Calculated properties

Task: estimate the DFT-r2SCAN result for H_i in a-InGaZnO4 (quench rate 3 K/ps) (+1 charge, hydroxyl H on an O linked to Zn at 2.10 Å and In at 2.17, 2.65 Å, next O at 2.02 Å from H) (remark: a learned potential made the glass; this method's wavenumbers just missed their lab check).
Answer: calculated harmonic O-H stretch frequency 3598 1/cm, d_O-H 0.974 Å and Bader charge on H 0.59 e

Q: What does DFT-r2SCAN give for hydrogen interstitial defect in amorphous In-Ga-Zn oxide of metal composition In:Ga:Zn = 1:1:2 (q = +1, hydroxyl, d(O–Ga) = 1.95 Å, d(O–Zn) = 2.01 Å, d(O–In) = 2.35 Å, d(H···O) = 1.9 Å to the next O) (remark: a learned potential made the glass; this method's wavenumbers just missed their lab check)?
A: The calculated harmonic O-H stretch frequency is 3415 1/cm, the d_O-H is 0.981 Å and the Bader charge on H is 0.61 e.

Q: What does DFT-r2SCAN give for hydrogen interstitial defect in amorphous In-Ga-Zn oxide of metal composition In:Ga:Zn = 1:1:4 (charge state q = +1, hydroxyl with r(O–Zn) = 1.97, 1.97 Å, r(O–In) = 2.30 Å and r(H···O) = 1.54 Å to the next O) (remark: a learned potential made the glass; this method's wavenumbers just missed their lab check)?
A: The calculated harmonic O-H stretch frequency is 2774 1/cm, the d_O-H is 1.012 Å and the Bader charge on H is 0.63 e.

Q: What does DFT-r2SCAN give for hydrogen interstitial defect in amorphous In-Ga-Zn oxide of metal composition In:Ga:Zn = 1:2:1 (in charge state -1, bonded as H–O(In)2 with O–In distances 2.06, 2.17 Å, next O 1.76 Å from H) (remark: a learned potential made the glass; this method's wavenumbers just missed their lab check)?
A: The calculated harmonic O-H stretch frequency is 3306 1/cm, the d_O-H is 0.985 Å and the Bader charge on H is 0.60 e.

Task: estimate the DFT-r2SCAN result for hydrogen interstitial defect in amorphous In-Ga-Zn oxide of metal composition In:Ga:Zn = 3:1:2 (q = -1, hydroxyl, r(O–Ga) = 1.94 Å, r(O–In) = 2.26 Å, r(H···O) = 2.07 Å for the next-nearest O) (remark: a learned potential made the glass; this method's wavenumbers just missed their lab check).
Answer: calculated harmonic O-H stretch frequency 3559 1/cm, d_O-H 0.974 Å and Bader charge on H 0.59 e

Task: estimate the DFT-r2SCAN result for H interstitial in an amorphous In-Ga mixed oxide (In:Ga = 2:1 by moles of metal) (in charge state -1, bonded as H–O(In)2 with O–In distances 2.18, 2.18 Å, next O 2.29 Å from H) (remark: a learned potential made the glass; this method's wavenumbers just missed their lab check).
Answer: calculated harmonic O-H stretch frequency 3712 1/cm, d_O-H 0.968 Å and Bader charge on H 0.57 e

Q: What does DFT-r2SCAN give for hydrogen interstitial defect in amorphous In-Ga-Sn oxide of metal composition In:Ga:Sn = 4:1:1 (charge +1 (hydroxyl), O–In bond lengths 2.20, 2.28 and 2.34 Å, H to next O 1.65 Å) (remark: a learned potential made the glass; this method's wavenumbers just missed their lab check)?
A: The calculated harmonic O-H stretch frequency is 3092 1/cm, the d_O-H is 0.993 Å and the Bader charge on H is 0.60 e.

Q: What does DFT-r2SCAN give for H interstitial in an amorphous Ga-Zn mixed oxide (Ga:Zn = 1:1 by moles of metal) (q = +1, hydroxyl, r(O–Ga) = 1.88 Å, r(O–Zn) = 2.02 Å, r(H···O) = 1.69 Å for the next-nearest O) (remark: a learned potential made the glass; this method's wavenumbers just missed their lab check)?
A: The calculated harmonic O-H stretch frequency is 3132 1/cm, the d_O-H is 0.994 Å and the Bader charge on H is 0.60 e.